{"formula": "cleavage of the IrO–I bond in gas-phase IrOI", "xc": "ωB97M-V//ωB97X-D3(BJ)", "remark": "not checked against measurements; unsure, as CCSD(T) disagrees; a ground state's spin is unsure; spin-contaminated", "energy required to break the bond at T = 0 K [eV]": 2.63}
{"formula": "HfZrO4", "sg": "Pc", "case": "Cu on Hf's site, net spin 3 μB at charge +2 and 4 μB at charge +1, in a metastable form at charge +1", "xc": "HISS", "remark": "the same atoms are lower as another defect; one charge is never the lowest (negative U); such values missed their lab check", "Eem for electron capture at q = +2 (vertical, if radiative) [eV]": 3.96}
{"formula": "thin melt-and-quench Al2O3 overlayer on the (110) surface of CsCl-type RuAl", "case": "layer of 50 atoms per nm², mean of 2 samples, 101 Å² surface cell", "xc": "r2SCAN", "remark": "not checked against measurements; a learned potential made the layer", "fraction of reflected electrons with conserved in-plane wavevector": 0.53, "electron interband reflection coefficient": 0.37}
{"formula": "bare Ir(111)", "case": "Ru atom (bonded to 6 C, and to 3 Ir of the surface) of intact adsorbed RuCp2, coverage 0.98 per nm²", "xc": "RPBE ΔSCF on r²SCAN+rVV10 geometries", "remark": "not checked against measurements; partly dissociated, with a bond stretched by over 18%; at best metastable, as a reacted form is lower; less sure for a transition metal in a compound", "core-level Ru 3d5/2 binding-energy shift (relative to Ru bonded to 10 C in gaseous RuCp2, after adding the adsorbate-free surface's work function) [eV]": -0.52}